Computed values

Within RPBE at r2SCAN's lattice, C on O's site next to Ge on Si's site in alpha-quartz SiO2 [P3221] (charge -1, C1 symmetry) is found to have a bond length C-Si (at the defect) of 1.782 Å.